Compound & Symmetry & System & Theory & Remark & Formation energy per atom [eV atom⁻¹] & measured \\
\hline
BaOCl & C2/m & - & PBEsol & - & -2.11 & - \\
HfZrSi2C4 & P3m1 & - & PET-OMat-S (machine-learned potential) & - & -0.09 & - \\
Ga₂Al₆N₄Sb₃As & Cm & - & PBEsol & - & -0.36 & - \\
rock-salt SnSe & Fm3̄m & - & RPA@r2SCAN & doubtful: it includes the strain energy of another functional's geometry & -0.41 & SnSe (Pnma): formation enthalpy = -88.7 kJ/mol (298.15 K) \\
VMoB3 & C2/m & - & PBEsol & - & -0.66 & - \\
YbFe₂Ge₂ & I4/mmm & spins ferromagnetic & r2SCAN-L & doubtful & -0.43 & - \\
EuIr₂Sb₂ & I4/mmm & - & SevenNet-l3i5 (machine-learned potential) & - & -0.53 & - \\
Fe3Zn2Sn & P-3m1 & - & PET-OMat-S (machine-learned potential) & - & 0.19 & - \\